Computed values

According to PBEsol+SOC, Mg5Ni3O8 (space group R-3m) (moments aligned in the same direction) has a net magnetic moment μ of 0.37 Bohr magnetons per atom.

At the DFT (PBEsol) level, Ni3Mg (space group I4/mmm) shows a net magnetic moment μ of 0.26 Bohr magnetons per atom.

According to optB86b-vdW, MnGeS4 (space group C2/m) has a net magnetic moment μ of 0.48 Bohr magnetons per atom.

According to PBEsol+SOC, CrO (space group P42/mmc) (biaxial ε∥ = -1.6%, (001) plane) has a net magnetic moment μ of 0.00 Bohr magnetons per atom.

At the DFT (LDA) level, CoPt3Ni4 (space group Imm2) shows a net magnetic moment μ of 0.65 Bohr magnetons per atom.

According to DFT (PBEsol), PuCd3 (space group Pm-3m) (remark: not the ground state) has a net magnetic moment μ of 0.00 Bohr magnetons per atom.

At the optPBE-vdW level, NiAg2Cu4 (space group R3m) shows a net magnetic moment μ of 0.00 Bohr magnetons per atom.

At the HLE17 level, CrNi7 (space group P4/mmm) shows a net magnetic moment μ of 0.87 Bohr magnetons per atom.